Computed values

LDA gives polar orthorhombic (Pca21) HfO2 with In on 6.25% of the cation sites and compensating vacancies on 1.56% of the O sites ((001) film at -2% biaxial strain, one quasi-random Hf30In2O63 cell) (remark: not checked against measurements) an average clamped static dielectric constant of 19.7, a static dielectric constant normal to the film at fixed strain of 20.8, an average high-frequency dielectric constant ε∞ of 5.13, a κ along the long axis a (static, fixed strain) of 17.5, a κ along b (static, fixed strain) of 20.8 and an εcc(0) at fixed strain, c being the polar axis of 20.8. HSE06-D3(BJ)//r2SCAN+rVV10 predicts that a neutral N atom on Si's site in (001)-oriented silicon with a chemisorbed hydrogen adlayer (2×1 reconstruction) (2.36 nm² cell) (remark: includes a rearrangement of the surface; its k-points omit Γ, so the gap may be too wide) has a theoretical gap of the thin slab with its surface states (with N in the fourth atomic layer (between the dimer rows)) of 1.35 eV, a highest occupied level of the slab (with N in the fourth atomic layer (between the dimer rows), relative to vacuum) of -5.11 eV, a lowest unoccupied level of the slab (with N in the fourth atomic layer (between the dimer rows), relative to vacuum) of -3.76 eV, a theoretical gap of the thin slab with its surface states (with N in the fourth atomic layer (under a dimer row)) of 1.28 eV, a highest occupied level of the slab (with N in the fourth atomic layer (under a dimer row), relative to vacuum) of -5.00 eV and a lowest unoccupied level of the slab (with N in the fourth atomic layer (under a dimer row), relative to vacuum) of -3.71 eV. r²SCAN predicts that an O atom (bonded to 2 In and 1 Ga at 1.82 to 2.15 Å) (the higher in coupling of 2 such) in amorphous In-Ga oxide (In:Ga = 1:1) (defect-free, quenched sample 1) (remark: such values missed their lab check; a learned potential made the glass) has a ¹⁷O C_Q of 5.68 MHz and an EFG asymmetry parameter η of 0.50. r2SCAN+rVV10 gives the reaction Si-O + CH3OH → Si-OCH3 + H-O of one molecule with one Si-O bond in glassy SiO2 (at one 1.63 Å bond picked as typical, with the attacked Si bonded to 4 O, and the leaving O to 2 Si at an angle of 126° to the bond) (remark: a learned potential made the glass; the highest of 2 saddles) a ΔE_ZPE at the TS (vs. free gas + empty glass) of -0.01 eV. HSE06 on r2SCAN+rVV10 geometries predicts that polar orthorhombic (Pca21) ZrO2 with Sc on 6.25% of the cation sites and compensating vacancies on 1.56% of the O sites ((001) film at +3% biaxial strain, one quasi-random Zr30Sc2O63 cell, uniform polarization reversal with oxygen crossing the cation planes, through Pbcm) has a theoretical Eg (at the transition state) of 4.41 eV. r2SCAN+rVV10 predicts that N on Se's site in monoclinic As2Se3 (space group P21/c) (on the 4e site with 2 As neighbours at a mean 2.41 Å) has a distance between N and its nearest neighbor As in the +1 charge state of 1.89 Å, a distance of the N atom from the lattice site, charge +1 of 1.14 Å, a distance between N and its nearest neighbor As in the -1 charge state of 1.76 Å and a distance of the N atom from the lattice site, charge -1 of 0.54 Å. PBEsol on r2SCAN geometries predicts that slip along [001] on the (100) plane of gallium(III) oxide (Ga2O3) (space group C2/m) (between atomic planes 1.82 Å apart, axes b < c < a) (remark: not checked against measurements) has an unstable stacking energy, atoms relaxed only perpendicular to the fault plane of 1433 mJ/m². ωB97M-V//r2SCAN+rVV10 gives the reaction Mn* + 2 Cl* + CH4(g) → Mn vacancy + MnCl(CH3)(g) + HCl(g) at a top Mn atom (originally bonded to 5 Cl) on MnCl2(10-14) surface (1.58 nm² cell) (remark: r2SCAN+rVV10 missed its lab check on which materials etch) an overall reaction energy, normalised to the number of atoms removed of 5.14 eV. r2SCAN+rVV10 gives NH2 adsorbed on aminated monoclinic HfO2(001), with 3.8 bridging NH2 and 3.8 bridging OH per nm² (coverage 0.95 per nm², intact) (remark: the surface is metastable, as it has a lower form) a shortest adsorbate–surface N–Hf distance of 2.25 Å and a largest change in N-H bond length on adsorption of -0.010 Å. one-shot HSE06 on r2SCAN+rVV10 orbitals and geometries gives a freestanding (101)-oriented ZrO2 thin film 8 cation layers thick, cut from the ferroelectric orthorhombic Pca2_1 phase (polar axis c, with 2 × (O replaced by 2 F) on each face per 37 Å² cell) (remark: not checked against measurements; includes the effect of the field from its faces' net charge; it may have no barrier to the lower form; only metastable) an excess energy normalised to surface area, averaged over both sides, taking the crystal and free HF and H2O at 0 K as zero of -0.279 J m⁻², an excess energy over the bulk monoclinic (P21/c) polymorph and free HF and H2O molecules at 0 K of -18.3 meV per cation and an E(products) − E(reactants) per O replaced by 2 F when the clean slab reacts with HF and liberates H2O of -2.383 eV. r2SCAN+rVV10 predicts that HfO2 in the polar orthorhombic Pca2_1 structure doped with Sn at 6.25% of cation sites and containing uncompensated O vacancies at 3.12% of O sites (stress-free, one quasi-random Hf30Sn2O62 cell, uniform polarization reversal through the tetragonal structure) (remark: the tetragonal structure is distorted) has a volume per cation site (TS) of 33.47 Å3 and a theoretical Eg (at the transition state) of 3.23 eV. PBE0-D3(BJ)//ωB97X-D3(BJ) predicts that dissociative electron attachment to gas-phase GeF3I yielding F⁻ and GeF2I (remark: not checked against measurements) has an Eth (thermochemical, 0 K) of 1.69 eV.